r2SCAN meta-GGA gives La2MgAg3Sn4 (space group No. 115) a plasma frequency ω_p of 3.76 eV, a root mean square (RMS) electron velocity on the Fermi surface of 7.00 ×10⁵ m/s, a ρ_0 × λ of 27.6 ×10⁻¹⁶ Ω m², a ħω_p,min of 1.53 eV, a max. plasma freq. of 4.47 eV and a resistivity scaling figure of merit ρλ for the best axis of 20.2 ×10⁻¹⁶ Ω m². r2SCAN meta-GGA gives Sr4AlGe3 (space group No. 25) a plasma frequency ω_p of 2.18 eV, a root mean square (RMS) electron velocity on the Fermi surface of 4.55 ×10⁵ m/s, a ρ_0 × λ of 50.7 ×10⁻¹⁶ Ω m², a ħω_p,min of 0.46 eV, a max. plasma freq. of 2.94 eV and a resistivity scaling figure of merit ρλ for the best axis of 27.2 ×10⁻¹⁶ Ω m².